DFT results

crystal; system; method; remark; result
Si(001)-(2×1):Cl surface; band of the antisymmetric Si-Cl stretch of Cl bonded to Si (2 modes per cell) at the reacting site after the step SiCl2(g) + Cl* → SiCl3* (at a surface Ge atom next to Ge), lateral cell size 2.4 nm²; GGA-PBEsol; the product may have lower forms; mean bond distance of the stretching bonds 2.037 Å
α-cristobalite SiO2(101) with 4.9 single silanols per nm²; "band of the C-C stretch of CH bonded to two C (mixed with the bend of CH bonded to two C; the 2nd highest in wavenumber of 4 such; one mode per cell) at the reacting site after the step O-H* + SiPh(OMe)3 → O-SiPh(OMe)2* + MeOH, 1.6 nm² cell"; r2SCAN+rVV10; the product may have lower forms; "mean bond distance of the stretching bonds 1.393 Å; longitudinal Cartesian force constant between the bonded atoms 32.0 eV/Å²; weight of the assigned motion in the band 75 %"